crystal, symmetry, theory, width of the photon-energy range with indefinite permittivity [eV], chroma C*, L* colour parameter, a* value, b* value, lowest principal plasma energy [eV]
Ca2LaY5Te8, R-3m, r2SCAN+rVV10, 0.00, 16, 44, 14, -7, 2.33
NbSe₅, Cmcm, r²SCAN, 0.06, 8, 67, 1, 8, 0.78
LiCd2, Immm, r²SCAN, 0.00, 2, 86, 1, -1, 6.92
Si2Te3, R-3m, r²SCAN, 0.15, 3, 75, 0.00, -3, 3.12
Ga₄InMg₂, Imm2, r²SCAN, 0.00, 1, 88, -1, -1, 3.47
B₂Li₄Si, P-6m2, r²SCAN, 0.95, 7, 83, -4, 6, 2.66
Cd₂Mg₃Sr, P6/mmm, r²SCAN, 0.00, 2, 87, 0.00, 2, 4.99
BIrNa₃, P4/nmm, r²SCAN, 0.00, 22, 78, 2, 22, 1.37
LuMgAu2Sn2, P-4m2, r²SCAN, 0.00, 6, 73, -4, -5, 3.69
AuPtTe₄, P-3m1, r2SCAN+rVV10, 0.00, 8, 91, -1, 8, 3.47
OsTiW₂, F-43m, r²SCAN, 0.00, 6, 81, 2, 5, 3.39
Pt3S4, Fmmm, r2SCAN+rVV10, 0.00, 10, 62, 1, -10, 1.52